| Crystal | Space group | Case | Theory | Remark | Defect formation energy [eV] |
|---|---|---|---|---|---|
| hexagonal copper monosulfide | - | neutral sulfur-site vacancy (5-fold site), 36-site supercell, μ_S at the S-rich limit | PBE+D4 | doubtful: it includes the strain energy of another functional's geometry | 3.14 |
| NbPtSSe3 | P3m1 | neutral Nb vacancy, 24-atom cell, from the pure elements | PET-OMat-S (machine-learned potential) | doubtful: it includes the strain energy of another functional's geometry | 3.51 |